Simulation summary

Pt2HfSe3Te3 (No. 8), sheet, 1-layer | rVV10 (remark: doubtful) | ionisation energy 4.72 eV